Computed values

- CsPtGa<sub>4</sub>Sn<sub>2</sub> (P4/mmm), (110) face: r²SCAN+rVV10 workfunction 3.60 eV
- Fe<sub>8</sub>Ga (C2/m), (31-1) face: r2SCAN workfunction 3.92 eV
- LaPtAuSn2 (P21/m), (110) surface: r2SCAN workfunction 3.89 eV
- Pd4Hg3Cd (I4/mmm), (114) surface: r2SCAN workfunction 4.58 eV
- Ca<sub>3</sub>Pd<sub>12</sub>Ag (Im-3m), (111) face: r2SCAN workfunction 3.96 eV
- Pd<sub>2</sub>CuGa (I4/mmm), (213) face: r2SCAN workfunction 4.57 eV
- Ni3Hg2Al2 (I4/mmm), (001) surface, no spin: r2SCAN workfunction 4.29 eV
- CoNi2B (Pnma), (011) surface: r2SCAN workfunction 4.61 eV